Computed values

formula & symmetry & method & result \\
\hline
BiGeSe$_{2}$Y$_{4}$ & P2/m & r2SCAN+rVV10 & formation enthalpy -1.61 eV atom⁻¹ \\
As$_{2}$LaO$_{2}$YZn$_{2}$ & P4mm & DFT-r2SCAN & average volume of lanthanum atoms by Bader partitioning 19.4 Å^3; average volume of yttrium atoms by Bader partitioning 14.3 Å^3; average volume of zinc atoms by Bader partitioning 14.0 Å^3; average volume of arsenic atoms by Bader partitioning 28.4 Å^3; average volume of oxygen atoms by Bader partitioning 13.3 Å^3 \\